{"compound": "cubic O₃Y₂", "space_group": "Ia3̄", "system": "Mn incorporated on the Y sublattice, q = -1, S = 5/2, 6-fold coordinated Y site with a mean O–Y distance of 2.28 Å, approximate S₆ symmetry", "method": "DFT-HSE06", "net spin on all the Mn atoms [electrons]": 4.72, "net spin on all the O atoms [electrons]": 0.26, "net spin on all the Y atoms [electrons]": 0.02}